Q: What does DFT (PBEsol) give for Ag$_{2}$CdSiS$_{4}$ (#121) (remark: without LO-TO splitting)?
A: The maximum zone-center phonon frequency (no LO-TO splitting) is 498 1/cm.